Computed values

When the reaction As-Se + H2 → As-H + H-Se of one molecule with one As-Se bond in As2Se3 glass (for one 2.44 Å As–Se bond chosen for its low-energy transition state, attacked As coordinated by 3 Se, leaving Se by 2 As, As–Se–As angle 84°) is calculated with r2SCAN+rVV10 (remark: not checked against measurements; a learned potential made the glass), the energy of the molecule beside the bond before it reacts (relative to the free gas and the empty glass) is 0.24 eV.
When the reaction Si-CH3 + HBr → Si-Br + CH4 of one molecule with one Si-CH3 bond in organosilicate glass (SiCOH) with CH3/Si = 1/3 (Si30C10O55H30 model) (one typical bond, r = 1.83 Å, θ(Si–C–X) = 109°/111°/112°, nearest neighbors of attacked Si: 3 O and 1 C, of leaving C: 3 H and 1 Si) is calculated with r2SCAN on r2SCAN+rVV10 geometries (remark: not checked against measurements; the glass is a bond-switching model), the energy of the molecule beside the bond before it reacts (relative to the free gas and the empty glass) is 0.03 eV.